Simulation summary

Q: What does RPBE//r2SCAN+rVV10 give for the reaction Hf(tfac)* + F* + Htfac(g) → Hf(tfac)2* + HF(g) (tfac = trifluoroacetylacetonate) at a top Hf atom (originally bonded to 6 F; already out on the surface, 6.3 Å from its lattice site) on m-HfO$_{2}$(-111) fluorinated to 18.3 F per nm² (rebuilt surface structure, A$_{cell}$ = 1.31 nm²) (remark: not checked against measurements; crowded by its periodic images; the surface has many rebuilt forms, and lower ones may exist; the surface is metastable, as it has a lower form)?
A: The ΔE$_{uptake}$ of the ligand is 0.36 eV.

Q: What does r2SCAN+rVV10 give for the reaction Al* + F* + Zn(C2H5)2(g) → Al(C2H5)* + ZnF(C2H5)(g) at a top Al atom (originally bonded to 6 F) on α-AlF$_{3}$(01-12), six-coordinated site (lateral cell area of 1.92 nm²) (remark: not checked against measurements)?
A: The ΔE$_{uptake}$ of the ligand is 0.88 eV.

Q: What does r2SCAN+rVV10 give for the reaction Zr(CH3COO)2* + F* + CH3COOH(g) → Zr(CH3COO)3* + HF(g) at a top Zr atom (originally bonded to 6 F) on β-ZrF4(100) (1.54 nm² cell) (remark: not checked against measurements)?
A: The ΔE$_{uptake}$ of the ligand is -0.31 eV.